First-principles data

compound, symmetry, case, theory, remark, result
tetragonal ordered Rb0.8K0.2F, #87, -, HSE06, -, "calculated direct gap Eg,dir 7.625 eV"
monoclinic CuIn2Sn2, #15, "(110) slab, 11.2 Å thick layer", HSE06, doubtful: it includes the strain energy of another functional's geometry, E_surf 0.5 J/m²
Cs2MgMnF6, P4/mmm, -, HSE06, -, total magnetic moment per atom 0.5 μ_B/atom
beta-LiAlH4, -, -, HSE06, -, "calculated direct gap Eg,dir 5.038 eV"
Ba2HfMoO6, Fm-3m, -, optB88-vdW, -, N(E) within ~0.4 eV of EF 0.431 states/eV per atom; spin polarisation in the vicinity of the Fermi level 28.78 %; maximum local spin moment 0.648 Bohr magnetons
fergusonite LuTaO4, #15, "Al substituting for Ta, 1 out of 4", OFR2, doubtful: it includes the strain energy of another functional's geometry, energy of substitution 5.2 eV
orthorhombic Ga2S3, #36, "two-dimensional (2D) nanosheet, layer number N = 1", HSE06+BSE, -, binding energy of the first direct exciton 0.707 eV; E_opt (first bright exciton) 2.305 eV
cubic TaRhCu4, #216, -, MACE-MPA-0 (machine-learned potential), -, bulk modulus B 200 GPa
monoclinic Co2Ag2Cu, #12, "(001) slab, 16.6 Å thick layer", optPBE-vdW, doubtful: it includes the strain energy of another functional's geometry, E_surf 1.2 J/m²
cubic CsKSiH6, #216, "In substituting for Si, 1 out of 8", OFR2, doubtful: it includes the strain energy of another functional's geometry, energy of substitution 2.9 eV
Po2Bi2S, R-3m, "sheet, 1 layer", SG4, -, ionisation energy 4.8 eV
orthorhombic Mg2C3, #58, "Pb substituting for Mg, 1 out of 16", MACE-MPA-0 (machine-learned potential), -, energy of substitution 2.9 eV
tetragonal In3S4, #141, -, SCAN+rVV10, -, N(E) within ~0.4 eV of EF 0.326 states/eV per atom
orthorhombic Sc3CoAg2, #65, "(010) slab, 6.8 Å thick layer", PBEsol, doubtful, N(E) within ~0.2 eV of EF 0.757 states/eV per atom
CsRbLi2Se2, P4mm, "neutral Se vacancy (site 2 of 2), 48-atom cell", DD-RSH-CAM+SOC, -, calculated width of the largest electronic gap close to EF 2.251 eV; calculated HOMO-LUMO gap 1.835 eV
trigonal Ga3Al3P5Sb, #156, "neutral vacant P site (site 1 of 5), supercell of 36 atoms", r2SCAN, -, average outward displacement of the defect's nearest neighbors -0.223 Å; max. displacement of host atoms 0.309 Å
cubic TaIrCu4, #216, "Li substituting for Cu, 1 out of 16", PBEsol, -, N(E) within ~0.4 eV of EF 0.341 states/eV per atom
ScRhPtIn, I-4m2, "(100) surface, 6.4 Å film", HSE12s, -, N(E) within ~0.2 eV of EF 0.402 states/eV per atom
tetragonal Sr3MgIn2, #123, "(110) slab, 11.5 Å thick layer", HSE06, -, calculated Eg 0.0 eV
Rb2ZrBr6, -, "(111) film, about 12 Å thick (on the ordered crystal's own axes), with Cs for the outermost Rb", HISS, -, "calculated direct gap Eg,dir 4.487 eV"
tetragonal Zr2Nb2CN, #99, "Hf substituting for Zr (next to 1 N), 25% Hf doping", LDA, -, N(E) within ~0.4 eV of EF 0.686 states/eV per atom
rhombohedral MnCo4Ga3, #166, "Al substituting for Ga (14-fold site), 1 out of 12", r2SCAN, doubtful: it includes the strain energy of another functional's geometry, energy of substitution -0.6 eV
La8As3P3N, R-3m, "neutral La vacancy (6-fold site), 30-atom cell", r²SCAN+SOC, -, N(E) within ~0.4 eV of EF 0.354 states/eV per atom
Sr2TeBr2, R-3m, "sheet, 2 layers", HSE06+D3, -, mean NN distance 3.121 Å
trigonal ordered Sn0.375Ge0.25Si0.375, #156, "neutral vacant Ge site (next to 4 Si), supercell of 32 atoms", r2SCAN, doubtful: the cell's symmetry or starting geometry may have kept it from a lower structure, average outward displacement of the defect's nearest neighbors -0.627 Å; max. displacement of host atoms 2.190 Å
orthorhombic Sr2Au3Zn4Al, #21, "Hg substituting for Au (5-fold site), 1 out of 9", HSE06, -, energy of substitution 0.6 eV
tetragonal ScAsTe, #129, "P substituting for As, 1 out of 8", r2SCAN, -, energy of substitution 0.2 eV
tetragonal Cu2ZnBr4, #111, -, HLE17, -, conduction-band effective mass 0.37 mₑ
rhombohedral AgCuF6, #148, "Zn substituting for Cu, 1 out of 4", r²SCAN+rVV10, -, calculated width of the largest electronic gap close to EF 0.331 eV; calculated HOMO-LUMO gap 0.000 eV
Ta2TiC3, P-3m1, "Cl substituting for C (site 4 of 4), 1 in 24", HSE06, -, N(E) within ~0.4 eV of EF 0.190 states/eV per atom
SrCa3Ge2, Pmc21, -, r²SCAN+D3(BJ)-ATM, -, "calculated direct gap Eg,dir 0.673 eV"
tetragonal Sc4Co3Zn, #123, "Al substituting for Zn, 1 out of 4", r2SCAN, -, N(E) within ~0.4 eV of EF 0.490 states/eV per atom; spin polarisation in the vicinity of the Fermi level 16.30 %; maximum local spin moment 1.258 Bohr magnetons